PBE0-D3(BJ)/SMD//B3LYP-D4 with no outer waters predicts that the aqueous conversion of [In(C6H5N3)(H2O)5]³⁺ (octahedral, singlet, ligand bound by 1 ring N, protonated at ring N) to [In(C6H5N3)(H2O)6]³⁺ (pentagonal bipyramidal, singlet, ligand bound by 1 ring N, protonated at ring N) (balanced by liquid water; ligand, in any protonation state: benzotriazole) (remark: not checked against measurements) has a standard Gibbs energy change at 25 °C of 21.9 kJ/mol. harmonic transition-state theory on rev-vdW-DF2 predicts that SiI₃CH₂CHCH₂* decomposition to CH₂CHCH₂* + SiI₃* on an Ni-terminated δ-Ni₂Si(100) slab with axes labelled so that b < a < c (remark: this method missed its lab check on barriers; only an estimate, as no saddle converged) has a log10 of the forward rate constant in s⁻¹ (200 °C) of 9.6, a log10 of the forward rate constant in s⁻¹ (300 °C) of 10.3, a log10 of the forward rate constant in s⁻¹ (400 °C) of 10.8, a log10 of the backward rate constant in s⁻¹ (300 °C, per site at unit coverages) of -1.7 and a log10 of the reaction probability per collision from the gas (300 °C) of 0.0. r2SCAN+rVV10 gives the reaction Si-O + HF → Si-F + H-O of one molecule with one Si-O bond in normal-density amorphous SiO₂ generated by bond switching (transition state for attack on a representative 1.62 Å Si–O bond, attacked Si coordinated by 4 O, leaving O by 2 Si at 157° to that bond) (remark: the glass is a bond-switching model) an imaginary wavenumber with the rest of the glass held still of 314 cm-1, a distance from the attacked Si to the leaving O of 1.79 Å, a distance from the attacked Si to the molecule's F of 1.90 Å, a distance from the molecule's F to the transferred H of 1.30 Å and a distance from the leaving O to the transferred H of 1.10 Å. ωB97M-V//ωB97X-D3(BJ) predicts that gaseous WCp(CO) (name: carbonyl(cyclopentadienyl)tungsten) (remark: not checked against measurements; a ground state's spin is unsure) has a vertical ionization energy of 7.08 eV, an adiabatic ionization energy of 6.49 eV and a vertical electron affinity of 0.94 eV. RPBE-D3//r2SCAN+rVV10 predicts that CH3 adsorbed on bare anatase TiO2(101) (coverage 0.86 per nm², intact) (remark: not checked against measurements; a self-trapped state could be lower; the gap nearly closes, so it's sensitive to the cell and method) has an adsorption energy (negative if bound) of -1.33 eV. r2SCAN on r2SCAN+rVV10 geometries gives a Ti atom (bonded to 4 Cl, and to Ru of the surface) of intact adsorbed TiCl4 on bare Ru(0001) (coverage 0.99 per nm²) a Bader charge of Ti (ground state) of 1.61 e, a Bader charge of Ti (with the core hole, counting its charge) of 1.28 e and an adsorbate's gain of Bader electrons with the core hole (which overstates the charge transfer) of 1.20. r2SCAN-D4//ωB97X-D3(BJ) gives the gas-phase dissociative electron attachment e⁻ + Rh(Me-amd)(CO) → Rh(Me-amd)⁻ + CO (Me-amd: N,N'-dimethylacetamidinato) (remark: not checked against measurements; a ground state's spin is unsure) a thermochemical threshold energy at 0 K of 2.34 eV. ωB97X-D3(BJ) gives gaseous RhMe(CO)3⁺ (doublet, cation of: tricarbonyl(methyl)rhodium) a zero-point energy of 1.664 eV. HSE06 gives a N dopant on an O site in ZnO (charge +1, spin 1, about C1 symmetry, nucleus: O with 4 Zn at 1.95 to 1.99 Å, 3.17 Å from the atom with the most spin) (remark: this charge is never the stable one) an isotropic ¹⁷O hyperfine coupling a of -2.58 MHz, an axial ¹⁷O hyperfine coupling b (A∥ = a + 2b) of -3.36 MHz, a quadrupole coupling eQVzz/h of ¹⁷O of -0.78 MHz, a field-gradient asymmetry η of 0.34, a net spin on the atom (in its Voronoi cell) of 0.035 electrons and a net s spin on the atom (in its PAW sphere) of 0.001 electrons. r2SCAN+rVV10 gives one Sb atom on free-standing monolayer 1T-ZrS2 with one S vacancy in the upper face (remark: this method missed its lab check; may not be converged) a binding energy (at its deepest site, against the free atom, positive if bound) of 2.94 eV, an energy relative to the free atom (at the transition state for passing through) of 0.92 eV, an energy relative to bulk Sb (at its deepest site) of -0.15 eV, an energy relative to bulk Sb (at the transition state for passing through) of 3.71 eV, an energy relative to an adatom on the pristine sheet (at its deepest site) of -2.55 eV and an energy relative to an adatom on the pristine sheet (at the transition state for passing through) of 1.31 eV. ωB97M-V//r2SCAN+rVV10 gives the reaction PCl3 → PCl2* + Cl* on amorphous Al₂O₃ surface with an OH density of 7.2 nm⁻² (1.11 nm² supercell) (remark: r2SCAN+rVV10 missed its lab check on barriers; a lower path may exist; includes a surface proton's move; one patch of a glass that a learned potential made; the slab has a lower form) an activation barrier (from the adsorbed state) of 1.24 eV. harmonic transition-state theory on RPBE//rev-vdW-DF2 predicts that the reaction Rh(acac)(cod)* → Rh(CH3C(O)CHC(CH2)O)(cod)* + H* on Rh(111) precovered with 10.2 Si per nm² (1.57 nm² cell, acac: acetylacetonate, cod: 1,5-cyclooctadiene) (remark: the barrier may be far too high, as the path may not begin at the reactant's lowest pose; only an estimate, as no saddle converged; may be too fast, as any rise to the separated fragments isn't counted) has a log10 of the reaction probability per collision from the gas (300 °C) of -7.6. PBEsol gives O atoms randomly occupying interstitial sites in AlMo₃ (Pm3̄n) (c = 6.2/100 per lattice site) a typical distance from O to the nearest O of 2.96 Å, a typical distance from O to the nearest Al of 1.76 Å, a typical distance from O to the nearest Mo of 1.99 Å, a typical distance from Al to the nearest Al of 4.15 Å, a typical distance from Al to the nearest Mo of 2.69 Å and a typical distance from Mo to the nearest Mo of 2.46 Å. r2SCAN+rVV10 predicts that the ligand transfer F* + HCl → Cl* + HF, which hands Cl to a top Ga atom (originally bonded to 3 F and 2 O) on fluorinated β-Ga₂O₃(010) with 11.6 F/nm² (1.37 nm² surface cell) (remark: the saddle covers only a later part of the step; the saddle may be that of another motion; the surface is metastable, as it has a lower form) has a Cl-Ga distance at the transition state (a bond that the reaction forms) of 2.21 Å, a H-F distance at the transition state (a bond that the reaction forms) of 0.94 Å, a H-Cl distance at the transition state (a bond that the reaction breaks) of 2.18 Å, a F-Ga distance at the transition state (a bond that the reaction breaks, shorter of two) of 2.07 Å, a F-Ga distance at the transition state (a bond that the reaction breaks, longer of two) of 4.59 Å and a lower bound on the transition state's imaginary frequency of 49 cm-1. r2SCAN gives P substituting for Si at the Σ5 (310)[001] symmetric tilt grain boundary in fluorite NiSi₂ (substitutional at the most compressed Si site, one solute per 0.92 nm²) (remark: not checked against measurements) a segregation energy from a substitutional site in bulk NiSi2 (negative if bound) of 0.04 eV. RPBE + dilute-defect thermodynamics with r2SCAN vibrations predicts that a missing Al atom in Al₃Pd₂ (P3̄m1) (Wyckoff site with 2 equivalent positions per conventional cell, oriented site-symmetry symbol 3m.) (remark: the same calculation in r2SCAN missed its lab check on diffusion in compounds) has a log10 of the equilibrium concentration per lattice site at 400 °C (stoichiometric crystal) of -15.1, a log10 of the equilibrium concentration per lattice site at 400 °C (0.2 at.% excess Al) of -15.5 and a log10 of the equilibrium concentration per lattice site at 400 °C (0.2 at.% excess Pd) of -14.6. r2SCAN+rVV10 gives one HF molecule in hybrid organosilica glass (SiCOH) with CH₂ substituted for one in four bridging oxygens (simulation cell Si₃₂C₁₆O₄₈H₃₂) (at one supercell's bottleneck, ringed by 7 Si, 1 C and 6 O atoms and centred 2 Å from the nearest atom of the empty host, with a closest H–O contact of 1.45 Å) (remark: the glass is a bond-switching model) a length of the hop over the barrier of 3.8 Å, a largest net move of an atom of the glass in the hop over the barrier of 0.5 Å, a barrier of that single hop from its shallower side (at coarser settings) of 0.61 eV and a barrier of that single hop from its deeper side (at coarser settings) of 0.62 eV. RPBE on rescaled r2SCAN geometries predicts that one additional F atom incorporated in an amorphous Ta₂N matrix (most favorable site in a single supercell, 2.14, 2.16 and 2.21 Å from nearby Ta atoms, zero-point energy not included) (remark: not checked against measurements; a cell of the glass isn't fully settled; a most stable site has a host atom moved to another place, and a lower one may have been missed; a learned potential made the glass) has a solution energy at the most stable site (per atom, from F2 gas) of -3.70 eV. DLPNO-CCSD(T)/CBS//B3LYP-D4 plus ωB97M-V/SMD solvation gives the aqueous reaction HOCl + SiH2(SiH3)2 → HCl + SiH2(SiH3)(OSiH3) (undissociated molecules at 1 mol/L in pure water, no explicit solvent) (remark: checked against only a few measurements) a Gibbs energy of reaction at 25 °C of -408.0 kJ/mol. r2SCAN+rVV10 predicts that a Mn interstitial in InAs has a Bader charge of the Mn atom (defect charge +2) of 0.93 e. rev-vdW-DF2//r2SCAN+rVV10 predicts that the reaction GaH(g) + H* → GaH2* (insertion in a surface bond) at a surface Ga atom on GaN(0001) with adsorbed H (θ(H) = 3/4, in-plane cell area 1.05 nm²) (remark: not checked against measurements) has an adsorption energy before reaction (negative if bound) of -2.40 eV and a reaction energy (from the separated reactants to the product) of -2.09 eV. r2SCAN+rVV10 predicts that a free-standing (110) film of 6 cation layers cut from tetragonal (P42/nmc) ZrO2 (indexed on a 3.6 × 3.6 × 5.2 Å cell, with 2 × (O replaced by 2 F) on each face per 26 Å² cell) (remark: not checked against measurements; it may have no barrier to the lower form; only metastable) has a mean bond length of F bound to 2 cations (at the face with the lower vacuum level) of 2.12 Å and a mean Bader charge of F bound to 2 cations (at the face with the lower vacuum level) of -0.75 e. B2GP-PLYP-D3(BJ)//ωB97X-D3(BJ) gives the gas-phase dissociative ionization e⁻ + MoMeCl4 → MoMeCl3 + Cl⁺ + 2 e⁻ (remark: not checked against measurements) a thermochemical threshold energy at 0 K of 15.12 eV. LDA gives wz-AlN:Be,Ge with 25% Be and 25% Ge as percentages of all cation sites (zero stress, one Al₂₄Be₁₂Ge₁₂N₄₈ special quasirandom structure (SQS), single-domain) (remark: the same calculation in r2SCAN+rVV10 missed its lab check) a piezoelectric constant d33 of 3.6 pm/V, a piezoelectric constant d31 of -1.6 pm/V, a piezoelectric constant d15 of -2.4 pm/V and a piezoelectric constant d33,f of a clamped film (along c) of 2.84 pm/V. ωB97M(2)//PBE0-D3(BJ) predicts that the gas-phase reaction CH2CHNCH2 → CH2CNCH2 + H (remark: not checked against measurements) has a reaction enthalpy at 298 K of 407.7 kJ/mol. DLPNO-CCSD(T)/CBS//B3LYP-D4 plus ωB97M-V/SMD solvation predicts that H₃O⁺-mediated Si–O bond hydrolysis in SiF₃–OSi(OH)₃ (SiO₂ cluster model) in aqueous solution (3 additional explicit H₂O, etchant at 1 mol L⁻¹, associative reaction path) (remark: this method missed its lab check; probably too high, as the hydronium must stay beside the bond) has a Gibbs energy of the third intermediate relative to the separated reactants (adduct, 25 °C) of 71.9 kJ/mol, a Gibbs energy of the fourth transition state relative to the separated reactants (Si-O breaks, 25 °C) of 75.6 kJ/mol and a Gibbs energy of the product complex relative to the separated reactants (25 °C) of 55.9 kJ/mol. r2SCAN+rVV10 predicts that a freestanding (100)-oriented monoclinic HfO₂ (P21/c) thin film with a thickness of 3 cation layers (clean surface) (remark: not checked against measurements; it may have no barrier to the lower form; only metastable) has a surface stress along the cell's 5.18 Å edge (positive if tensile) of 2.07 N/m, a surface stress perpendicular to the cell's 5.18 Å edge (positive if tensile) of -1.55 N/m and a magnitude of the shear surface stress along the cell's 5.18 Å edge of 0.00 N/m. r2SCAN predicts that oxygen vacancy (V_O) in amorphous indium zinc oxide with In:Zn = 1:2 (E_F at CBM, ½O₂ as reference state, 156-atom structure no. 7) (remark: a learned potential made the glass; not checked against measurements; corrected for the glass's own relaxation) has a formation energy at the most stable site (charge +2) of 1.29 eV and a formation energy at the most stable site (charge 0) of 3.04 eV. r2SCAN with a full core hole predicts that an O atom (of a hydroxyl; neighbours In at 2.08 Å (which has 4 O), In at 2.15 Å (6 O); H at 0.985 Å; 0.98 Å from the defect) at interstitial H (charge +1; as a hydroxyl; nearest metals Ga at 2.4 Å, In at 2.4 Å, In at 2.7 Å, Zn at 2.8 Å and Zn at 3.0 Å) in amorphous In-Ga-Zn-O (In:Ga:Zn = 2:1:2) (smeared by 1 eV, energy axis anchored to the peak position measured for ZnO) (remark: not checked against measurements; a learned potential made the glass) has a peak cross-section of the O K-edge absorption (1st of 3 peaks) of 0.78 Mb, a peak cross-section of the O K-edge absorption (2nd of 3 peaks) of 1.22 Mb and a peak cross-section of the O K-edge absorption (3rd of 3 peaks) of 0.35 Mb. PBEsol gives the Σ17 (410)[001] symmetric tilt grain boundary in rutile SnO2 (remark: not checked against measurements; a lower structure may exist; may depend on the cell's size) a grain boundary energy of 1.423 J/m². harmonic transition-state theory on r2SCAN+rVV10//rev-vdW-DF2 predicts that the reaction SiH2* → SiH* + H* on Si-terminated TiSi(210) (axes b < c < a) (remark: the same calculation in rev-vdW-DF2 missed its lab check on barriers) has a log10 of the forward rate constant in s⁻¹ (200 °C) of 7.2, a log10 of the forward rate constant in s⁻¹ (300 °C) of 8.3, a log10 of the forward rate constant in s⁻¹ (400 °C) of 9.1 and a log10 of the backward rate constant in s⁻¹ (300 °C, per site at unit coverages) of 10.7. optB88-vdW//r2SCAN+rVV10 predicts that an inhibitor layer of butylphosphonic acid (bound by BuPO3H2 + OH* → PC4H10O3* + H2O) on OH-terminated a-MoO₃ (4.1 OH/nm²) as a model for molybdenum native oxide (1.46 nm² supercell) (remark: r2SCAN+rVV10 missed its lab check on layers' densities and losses; one patch of a glass that a learned potential made; sensitive to the site; some protons have moved) has a reaction energy per added molecule (from 0 to 0.7 per nm²) of -1.01 eV, a reaction energy per added molecule (from 0.7 to 1.4 per nm²) of -0.92 eV, a reaction energy per added molecule (from 1.4 to 2 per nm²) of -1.34 eV, a reaction energy per added molecule (from 2 to 2.7 per nm²) of -0.39 eV and a reaction energy per added molecule (from 2.7 to 3.4 per nm²) of -0.99 eV.